Simulation summary

With DFT-PBEsol, we obtain for neutral interstitial Rb in Br$_2$I$_4$PtRb$_2$ in I4/mmm (36 atoms per supercell) a theoretical HOMO-LUMO gap of 0.000 eV. With GFN1-xTB (tight binding), we obtain for AlNb$_8$ in Fmmm a G$_{VRH}$ of 42.09 GPa, a Hill-averaged Young's modulus of 112.1 GPa and a ν$_H$ of 0.331. Calculations on the (010) surface of In2Ga3As3Sb2 in Cm (6.4 Å film) with DFT-PBEsol yield a surface formation energy of 0.56 J m-2. With v2-sregTM, we obtain for C$_3$Ta$_3$W(11$\bar{2}$0) in R3m (4.6-Å-thick slab) a work function φ of 4.12 eV.